{"compound": "K2BiGaI6", "space_group": "R3", "method": "r²SCAN+rVV10", "Bi-site Vzz [×10²¹ V/m²]": 0.79, "(Vxx − Vyy)/Vzz at the Bi site": 0.00, "magnitude of the Bi quadrupole coupling constant [MHz]": 8.02, "Bi NQR frequency ν_NQR (highest line) [MHz]": 1.34, "Ga-site Vzz [×10²¹ V/m²]": 0.39, "(Vxx − Vyy)/Vzz at the Ga site": 0.00}
{"compound": "tetragonal YIr2Al9", "space_group": "I4_1/amd", "method": "r2SCAN meta-GGA", "Y-site Vzz [×10²¹ V/m²]": -2.50, "(Vxx − Vyy)/Vzz at the Y site": 0.00}
{"compound": "tetragonal BaAg2In2", "space_group": "I4/mmm", "method": "r2SCAN meta-GGA", "Ba-site Vzz [×10²¹ V/m²]": 3.29, "(Vxx − Vyy)/Vzz at the Ba site": 0.00, "magnitude of the Ba quadrupole coupling constant [MHz]": 18.8, "Ba NQR frequency ν_NQR (highest line) [MHz]": 9.39, "Ag-site Vzz [×10²¹ V/m²]": -1.94, "(Vxx − Vyy)/Vzz at the Ag site": 0.00}
{"compound": "tetragonal MoRh4Zn3", "space_group": "P4/mmm", "method": "r2SCAN meta-GGA", "Mo-site Vzz [×10²¹ V/m²]": 1.11, "(Vxx − Vyy)/Vzz at the Mo site": 0.00, "magnitude of the Mo quadrupole coupling constant [MHz]": 0.593, "Mo NQR frequency ν_NQR (highest line) [MHz]": 0.178, "Rh-site Vzz [×10²¹ V/m²]": -4.24, "(Vxx − Vyy)/Vzz at the Rh site": 0.94}
{"compound": "Li4Y3AsS8", "space_group": "R-3m", "method": "r2SCAN meta-GGA", "Y-site Vzz [×10²¹ V/m²]": 1.97, "(Vxx − Vyy)/Vzz at the Y site": 0.06, "As-site Vzz [×10²¹ V/m²]": -1.66, "(Vxx − Vyy)/Vzz at the As site": 0.00, "magnitude of the As quadrupole coupling constant [MHz]": 12.5, "As NQR frequency ν_NQR (highest line) [MHz]": 6.24}
{"compound": "tetragonal La2PdCu3P4", "space_group": "P-4m2", "method": "r2SCAN meta-GGA", "La-site Vzz [×10²¹ V/m²]": 1.07, "(Vxx − Vyy)/Vzz at the La site": 0.76, "magnitude of the La quadrupole coupling constant [MHz]": 5.31, "La NQR frequency ν_NQR (highest line) [MHz]": 1.07}
{"compound": "rhombohedral In15SnO24", "space_group": "R-3", "method": "r2SCAN meta-GGA", "Sn-site Vzz [×10²¹ V/m²]": 7.29, "(Vxx − Vyy)/Vzz at the Sn site": 0.00}
{"compound": "rhombohedral Ba2Pb(AsO4)2", "space_group": "R-3m", "method": "r2SCAN meta-GGA", "Ba-site Vzz [×10²¹ V/m²]": -10.8, "(Vxx − Vyy)/Vzz at the Ba site": 0.00, "magnitude of the Ba quadrupole coupling constant [MHz]": 61.4, "Ba NQR frequency ν_NQR (highest line) [MHz]": 30.7, "Pb-site Vzz [×10²¹ V/m²]": -17.1, "(Vxx − Vyy)/Vzz at the Pb site": 0.00}